Simulation summary

[rev-vdW-DF2] reaction Ru(acac)2(CO)2(g) + 2 Al(CH3)3(g) → Ru(s) + 2 Al(acac)(CH3)2(g) + 3/4 Hacac(g) + 1/4 CO2(g), Hacac: acetylacetone (enol), acac: acetylacetonate (remark: this method missed its lab check, putting depositions too far uphill): electronic reaction energy = -4.61 eV, reaction free energy with each gas at 1 bar (200 °C) = -4.15 eV, reaction free energy with each gas at 1 bar (300 °C) = -4.07 eV, reaction free energy with each gas at 1 bar (400 °C) = -4.00 eV
[r2SCAN+rVV10//rev-vdW-DF2] overall reaction Mo(CO)6 (g) + 2O3 (g) → Mo (s) + 6CO2 (g) (remark: this method missed its lab check, putting depositions too far uphill): electronic reaction energy = -17.73 eV, reaction free energy with each gas at 1 bar (200 °C) = -19.11 eV, reaction free energy with each gas at 1 bar (300 °C) = -19.42 eV, reaction free energy with each gas at 1 bar (400 °C) = -19.73 eV
[rev-vdW-DF2] the reaction RhCp(CO)2(g) + 23/6 O3(g) → Rh(s) + 2/3 CpH(g) + 5/3 CO2(g) + 2 CO(g) + 23/6 O2(g) + 1/2 H2O(g) (remark: this method missed its lab check, putting depositions too far uphill): electronic reaction energy = -11.68 eV, reaction free energy with each gas at 1 bar (200 °C) = -14.31 eV, reaction free energy with each gas at 1 bar (300 °C) = -14.85 eV, reaction free energy with each gas at 1 bar (400 °C) = -15.38 eV
[optB88-vdW//rev-vdW-DF2] reaction Ir(CH2CHCHCH2)Cp(g) + 47/2 N2O(g) → Ir(s) + 9 CO2(g) + 47/2 N2(g) + 11/2 H2O(g) (remark: this method missed its lab check, putting depositions too far uphill): electronic reaction energy = -59.11 eV, reaction free energy with each gas at 1 bar (200 °C) = -69.78 eV, reaction free energy with each gas at 1 bar (300 °C) = -71.79 eV, reaction free energy with each gas at 1 bar (400 °C) = -73.85 eV